Calculated properties

GaPdRuSc in F4̄3m, no. 216; DFT-r2SCAN; plasma frequency 2.93 eV; rms Fermi velocity 4.95 ×10⁵ m/s; resistivity times mean free path 32.0 ×10⁻¹⁶ Ω m²
YSc2Rh in Cmcm; DFT-r2SCAN; plasma frequency 2.14 eV; rms Fermi velocity 1.96 ×10⁵ m/s; resistivity times mean free path 23.3 ×10⁻¹⁶ Ω m²; lowest plasma frequency 1.65 eV; highest plasma frequency 2.38 eV; resistivity times mean free path along best axis 19.2 ×10⁻¹⁶ Ω m²
Ni₈P₂S in C2/m, no. 12; DFT-r2SCAN; plasma frequency 3.52 eV; rms Fermi velocity 3.02 ×10⁵ m/s; resistivity times mean free path 13.3 ×10⁻¹⁶ Ω m²; lowest plasma frequency 2.95 eV; highest plasma frequency 4.11 eV; resistivity times mean free path along best axis 10.3 ×10⁻¹⁶ Ω m²
La3Au4Zn2 in C2/m; DFT-r2SCAN; plasma frequency 3.90 eV; rms Fermi velocity 4.34 ×10⁵ m/s; resistivity times mean free path 16.5 ×10⁻¹⁶ Ω m²; lowest plasma frequency 3.24 eV; highest plasma frequency 4.26 eV; resistivity times mean free path along best axis 14.2 ×10⁻¹⁶ Ω m²
GaAu₃Sr₃ in C2/m, no. 12; DFT-r2SCAN; plasma frequency 2.97 eV; rms Fermi velocity 3.94 ×10⁵ m/s; resistivity times mean free path 24.4 ×10⁻¹⁶ Ω m²; lowest plasma frequency 2.04 eV; highest plasma frequency 3.50 eV; resistivity times mean free path along best axis 17.5 ×10⁻¹⁶ Ω m²
Ru₆Mo₂B in Fm3̄m, no. 225; DFT-r2SCAN; plasma frequency 5.58 eV; rms Fermi velocity 5.71 ×10⁵ m/s; resistivity times mean free path 9.71 ×10⁻¹⁶ Ω m²
Ca2Ni2In in Immm; DFT-r2SCAN; plasma frequency 4.31 eV; rms Fermi velocity 4.67 ×10⁵ m/s; resistivity times mean free path 13.4 ×10⁻¹⁶ Ω m²; lowest plasma frequency 3.50 eV; highest plasma frequency 5.54 eV; resistivity times mean free path along best axis 8.77 ×10⁻¹⁶ Ω m²
Nb₂AuSe₄ in P3m1, no. 156; r2SCAN+rVV10; plasma frequency 2.43 eV; rms Fermi velocity 3.10 ×10⁵ m/s; resistivity times mean free path 26.3 ×10⁻¹⁶ Ω m²; lowest plasma frequency 1.70 eV; highest plasma frequency 2.73 eV; resistivity times mean free path along best axis 21.0 ×10⁻¹⁶ Ω m²
InZrHf₄ in C2/m, no. 12; DFT-r2SCAN; plasma frequency 3.12 eV; rms Fermi velocity 2.79 ×10⁵ m/s; resistivity times mean free path 15.2 ×10⁻¹⁶ Ω m²; lowest plasma frequency 2.97 eV; highest plasma frequency 3.32 eV; resistivity times mean free path along best axis 13.4 ×10⁻¹⁶ Ω m²
Ta3AsS3 in P63/m; DFT-r2SCAN; plasma frequency 2.23 eV; rms Fermi velocity 3.27 ×10⁵ m/s; resistivity times mean free path 35.9 ×10⁻¹⁶ Ω m²; lowest plasma frequency 1.33 eV; highest plasma frequency 3.37 eV; resistivity times mean free path along best axis 15.9 ×10⁻¹⁶ Ω m²
GaAu₄Ag₂ in Cmmm, no. 65; DFT-r2SCAN; plasma frequency 5.92 eV; rms Fermi velocity 9.47 ×10⁵ m/s; resistivity times mean free path 14.1 ×10⁻¹⁶ Ω m²; lowest plasma frequency 4.84 eV; highest plasma frequency 6.84 eV; resistivity times mean free path along best axis 10.7 ×10⁻¹⁶ Ω m²
RhNi₉Cr₂ in P4/mmm, no. 123; DFT-r2SCAN; plasma frequency 3.92 eV; rms Fermi velocity 2.52 ×10⁵ m/s; resistivity times mean free path 9.53 ×10⁻¹⁶ Ω m²; lowest plasma frequency 3.22 eV; highest plasma frequency 4.23 eV; resistivity times mean free path along best axis 8.21 ×10⁻¹⁶ Ω m²